First-principles data

LAK on r2SCAN geometries predicts that a Zn atom (bonded to 4 O; 3.34 Å from the defect) at interstitial H (charge -1; as H on metal; nearest metals Zn at 1.6 Å, Ga at 2.4 Å, Ga at 2.6 Å, Zn at 3.3 Å and Zn at 3.4 Å) in amorphous InGaZnO4 (cooled at 270 K/ps) (remark: such values missed their lab check; a learned potential made the glass; usually not the lowest form at this charge; includes a lasting rearrangement of the glass) has a ⁶⁷Zn quadrupole coupling constant (C_Q) of 29.4 MHz.
r²SCAN gives a Zn atom (bonded to 4 O; to 5 O without the defect; 2.01 Å from the defect) at an O vacancy (charge 0; the missing O was bonded to 1 Ga and 3 Zn; nearest metals Zn at 1.5 Å, Ga at 1.5 Å, Zn at 2.0 Å, Zn at 2.3 Å and Zn at 3.4 Å) in a-InGaZnO (In:Ga:Zn = 1:3:6) (remark: such values missed their lab check; a learned potential made the glass) a ⁶⁷Zn quadrupole coupling constant (C_Q) of 31.0 MHz and an asymmetry η_Q of the quadrupole coupling tensor of 0.34.
LAK on r2SCAN geometries predicts that a Zn atom (bonded to 5 O; 1.97 Å from the defect) at an O vacancy holding one H (charge +1; as H on metal; the missing O was bonded to 1 In and 3 Zn; nearest metals In at 1.9 Å, Zn at 2.0 Å, Zn at 2.0 Å, Zn at 2.3 Å and Zn at 3.4 Å) in amorphous InZnO_x (In/Zn = 1/3) (remark: such values missed their lab check; a learned potential made the glass; includes a lasting rearrangement of the glass) has a ⁶⁷Zn quadrupole coupling constant (C_Q) of 16.5 MHz.